Computed values

- SnGa2Br8 in C2/m: rev-vdW-DF2 magnetic moment per atom 0.00 μ_B/atom
- NaSO3F·H2O in Cc: r²SCAN+rVV10 magnetic moment per atom 0.00 μ_B/atom